DFT results

wurtzite AlP [P63mc], (10-10) facet, 13.4 Å thick by DFT (PBE) -> computed direct band gap 1.922 eV [measured: bulk AlP (F-43m): smallest direct gap = 3.6 eV (298 K)]
InSc2YN4 [I-4m2], (100) facet, 11.6 Å thick by DFT-LDA (remark: doubtful: it includes the strain energy of another functional's geometry) -> E_surf 1.29 J/m²
Zn2Li3SbO6 [C2/m], neutral Li vacancy (site 1 of 2), 36-site supercell by DFT (PBE) -> computed widest band gap in the vicinity of the Fermi level 2.463 eV, computed energy gap between occupied and unoccupied states 0.000 eV
Pb2W [P6222], (0001) facet, 10.1 Å thick by DFT (PBE) -> E_surf 0.45 J/m²